Mg2Zn4Se5Te [P3m1] | r²SCAN | calculated energy band gap: 1.23 eV
tetragonal Ti3MoRh2 [P4/mmm] | PET-OMat-S (machine-learned potential) | stiffness matrix element C44: 50.75 GPa | Hill-averaged Poisson ratio: 0.366 | polycrystalline P-wave velocity: 5.530 km/s | transverse sound velocity vt of the polycrystalline aggregate: 2.540 km/s | Debye temperature from elastic constants: 343.8 K
orthorhombic Zr2Ta2SiGe [Imma] | LDA | calculated energy band gap: 0.00 eV
tetragonal LaPdGeP [P4/nmm] | r2SCAN+D3(BJ)-ATM | formation enthalpy: -1.09 eV atom⁻¹
tetragonal Pd2PtCu [P4/mmm] | r²SCAN | V/N: 14.2 A^3/atom
tetragonal WIr [P4/mmm] | LDA | ab-plane ρ × λ: 7.174 10⁻¹⁶ Ω m² | ρλ along the c-axis: 9.295 10⁻¹⁶ Ω m²
monoclinic KRbLaYS4 [P2/m] | r²SCAN | formation enthalpy: -2.19 eV atom⁻¹
ScAg2Zn [Fm-3m] | PET-OMAD-S (machine-learned potential) | bulk modulus K: 96 GPa